Calculated properties

| formula | space group | case | method | isotropic ¹³C hyperfine coupling constant [MHz] | anisotropic ¹³C HFC A_aniso (A∥ = A_iso + 2A_aniso) [MHz] | atomic spin population (Voronoi partitioning) [electrons] | site-projected net spin of s character (PAW sphere) [electrons] | atomic p spin population ρp (PAW sphere) [electrons] |
|---|---|---|---|---|---|---|---|---|
| 4H-SiC | P63mc | O on C's site next to a vacancy of Si, 4H polytype, charge -1, spin 1/2, on the hexagonal site of C and the quasi-cubic site of Si, about C1 symmetry, nucleus: C with 4 Si at 1.88 to 1.90 Å, 2.92 Å from the atom with the most spin | HSE | 20.2 | 3.98 | 0.037 | 0.003 | 0.020 |